According to PBE0, CaPbTi2O6 in P4/mmm (at 8 GPa) has a calculated min. direct gap of 3.412 eV.